First-principles data

Within WC, the (11-20) surface plane of palladium zinc fluoride (PdZnF6) (R-3) (d_slab = 7.5 Å) is found to have a CBM depth below vacuum of 8.20 eV. A neutral W vacancy in WMo2CrN4 (P-6m2) (32-atom cell) was studied in PBEsol+DMFT, where its highest long-lived on-site d-electron moment in the paramagnetic (PM) phase equals 0.562 μ_B and its maximum equal-time d-shell moment equals 1.972 μ_B.